Computed values

## NaS in Pm-3m, No. 221
r2SCAN results
remark: doubtful: it includes the strain energy of another functional's geometry
total energy with respect to the P63/mmc structure: 422.6 meV/atom

## Cr3P in I-42m
PBEsol results
calculated bandgap energy: 0.00 eV

## Ta2O5 in I4/mmm
LDA results
calculated bandgap energy: 1.54 eV
observed: Ta2O5 (phase not stated): band gap 4.0 eV (n-type)

## AlLuO3 in P3m1, No. 156
SevenNet-0 (machine-learned potential) results
lowest Γ-point phonon frequency excluding acoustic modes (imaginary reported as negative): 112.8 cm-1

## Li2GaAlO4 in C2/m, No. 12, (001) biaxial strain, ε = +2%
PBE+D3 results
calculated minimum direct energy gap: 4.649 eV

## L12 FePd3
PBEsol results
volume: 14.1 Å³ per atom

## WReS2Se2 in P3m1, No. 156
PBE+D3(BJ) results
formation energy from the elements: -0.49 eV atom⁻¹

## CoSi in Fm-3m, No. 225
GFN1-xTB (tight binding) results
volume: 13.0 Å³ per atom

## Sn5Ge3Pb2 in Cm, No. 8
PBE results
DOS within ~0.2 eV of E_F: 0.138 states/eV per atom

## YLuO3 in P-3m1, No. 164
MACE-MPA-0 (machine-learned potential) results
bulk modulus K: 157 GPa

## Mn6AuInC2 in P4/mmm
PBE results
remark: doubtful
total DOS at the Fermi energy: 0.687 states/eV per atom
spin polarization near the Fermi level: -57.08 %

## InAl2P3 in P3m1
GW (G₀W₀@PBE) results
calculated minimum direct energy gap: 2.427 eV

## Al2AsSb in P3m1
PBEsol results
electron effective mass m*: 0.10 m₀

## Sb2SSeTe in R3m, No. 160, (0001) biaxial strain, ε = -0.75%
PBE+D3(BJ) results
remark: without LO-TO splitting
highest-frequency Γ mode without LO–TO splitting: 234 cm-1

## CdSnS2 in R3m, No. 160, -0.75% [1-100] uniaxial strain
PBE+D3(BJ) results
m_h* (harmonic average over directions): 0.427 m₀
strain energy per atom: 0.189 meV/atom
axial stress under uniaxial loading (tensile positive): -0.241 GPa

## ScBi2FeO6 in R3, No. 146, (0001) biaxial strain, ε = -2%
HSE06 results
maximum spin magnetic moment on a single atom: 4.199 Bohr magnetons

## PtInAl in F-43m, +1.2% biaxial strain in the (001) plane
PET-OMat-S (machine-learned potential) results
remark: without LO-TO splitting
highest-frequency Γ mode without LO–TO splitting: 209 cm-1

## Rb4ZrSe4 in P-43m, No. 215, ε_biax = +2% in the (110) plane, all other strains zero
PBE results
remark: doubtful
m_h* (harmonic average over directions): 5.410 m₀

## Pb2CuMgO4 in P4/mmm, No. 123
r2SCAN results
formation energy from the elements: -1.05 eV atom⁻¹

## GeSe2 in Fdd2, No. 43
HSE06@PBE results
calculated bandgap energy: 2.24 eV
observed: GeSe2 (amorphous): optical gap 2.24 eV (298 K, approximate)

## ZnSe in P63mc, on the lattice of ZnS
PBEsol results
C33: 189.1 GPa
C44: 18.14 GPa

## W2VGeSi5 in Cm, No. 8
PBE results
ρ: 8.482 g/cm3
mean nearest-neighbor separation: 2.598 Å
a-axis lattice constant: 8.561 Å
b: 3.227 Å
lattice parameter c: 9.669 Å
∠(a, c) of the conventional cell: 112.2 degrees

## MgZn3O4 in Pm, No. 6, (010) biaxial strain, ε = +0.75%
PBEsol results
volume: 11.9 Å³ per atom

## AlInGa2Zn2O8 in Pm
HSE06@PBE results
calculated bandgap energy: 3.39 eV